Computed values

PET-OMat-S (machine-learned potential) gives CsRbSe (space group P4/nmm) (periodic 1/1 multilayer) a volume of 48.0 Å³ per atom.
GFN1-xTB (tight binding) gives ordered Ga0.5Al0.5P (space group Pmc21) a volume of 21.9 Å³ per atom.
DFT-PBEsol gives HfVO4 (space group I-4m2) a volume of 12.2 Å³ per atom.
DFT-PBEsol gives ordered Cd0.5Zn0.5Te (space group I-42d) a volume of 30.9 Å³ per atom.
PBE+D3(BJ) predicts that VSe2 (space group P-3m1) (remark: not the ground state) has a volume of 18.8 Å³ per atom.
rev-vdW-DF2 predicts that MnSSe (space group P2/m) has a volume of 18.5 Å³ per atom.
PET-OMAD-S (machine-learned potential) gives TaNb3BiAsP2 (space group Pm) (2 + 2 superlattice) a volume of 17.7 Å³ per atom.
SevenNet-0+D3(BJ) (machine-learned potential) predicts that ordered W0.5Mo0.5Se2 (space group P-6m2) has a volume of 20.1 Å³ per atom.
PET-MAD-S 1.6 (machine-learned potential) predicts that LiScSeS (space group P-6m2) (periodic 1/1 multilayer) has a volume of 22.2 Å³ per atom.
PET-MAD-S 1.6 (machine-learned potential) predicts that Ag4TiSe4 (space group I-42m) has a volume of 25.0 Å³ per atom.
PET-MAD-S 1.6 (machine-learned potential) gives ordered LiBr0.5Cl0.5 (space group R-3m) (periodic 1/1 multilayer) a volume of 18.6 Å³ per atom.
DFT-PBEsol predicts that ScInAlN3 (space group P3m1) has a volume of 10.7 Å³ per atom.